DFT results

formula  case  method  remark  result
amorphous 1:1:2 indium-gallium-zinc oxide  Ga atom (bonded to 4 O; 3.56 Å from the defect) at an O vacancy holding two H (charge +2; as one H on metal and a hydroxyl; the missing O was bonded to 1 In, 1 Ga and 2 Zn; nearest metals In at 2.0 Å, Zn at 2.2 Å, Zn at 2.4 Å, Ga at 2.6 Å and Zn at 3.5 Å)  r²SCAN  such values missed their lab check; a learned potential made the glass; includes a lasting rearrangement of the glass  ⁷¹Ga C_Q 25.9 MHz; EFG tensor asymmetry 0.32
antifluorite Ir2P  structure optimized with r2SCAN  HSE06 + Boltzmann transport with a constant mean free path  the same calculation in r2SCAN missed its lab check; the lattice has imaginary phonons at 295 K in one or more functionals  apparent carrier concentration from the magnitude of the mean Hall coefficient at 295 K 2.74 ×10²² cm⁻³; ratio of Hall mobility to mean free path (in nm) at 295 K 2.45 cm2/V·s
an isolated pair of neutral Sr and Pb atoms  lowest electronic state found, spin-unrestricted  scalar-relativistic r2SCAN  -  2M_S at R = 0.35 Å 2; 2M_S at R = 0.4 Å 4; 2M_S at R = 0.45 Å 6; 2M_S at R = 0.6 Å 4; 2M_S at R = 0.7 Å 0.00; 2M_S at R = 0.8 Å 0.00
clean (010)-oriented NiSi surface (Pnma convention, b shorter than a and c)  surface Si atom (bonded to 4 Ni and Si, and to O of the adsorbate; level with the adsorbate-free surface's top heavy atom) beside intact adsorbed WOCl4, coverage 0.89 × 10¹⁴ cm⁻²  r2SCAN on r2SCAN+rVV10 geometries  the thin slab distorts; the surface is metastable, as it has a lower form; at best metastable, as a reacted form is lower  Bader charge on Si in the ground state 0.98 e; Bader charge on core-ionised Si, counting the hole's positive charge 0.32 e